* Ba2Au4SnSb3 (P-4m2), 121Sb Mössbauer spectrum: r2SCAN+rVV10 average isomer shift relative to InSb -0.17 mm/s
* La2O2(O2) (C2/m): HSE06 calculated smallest direct gap 5.44 eV, calculated E_g (with SOC) 5.28 eV
* tetragonal LaAgPF (P4/nmm): r2SCAN B/G ratio 1.94, longitudinal sound velocity v_L 4.99 km/s, transverse wave speed c_T 2.76 km/s, average sound velocity 3.07 km/s, T_D 347 K, minimum phonon thermal conductivity 0.84 W m⁻¹ K⁻¹
* tetragonal Co2RuGa4 (I4/mmm): r2SCAN enthalpy of formation -0.2 eV/atom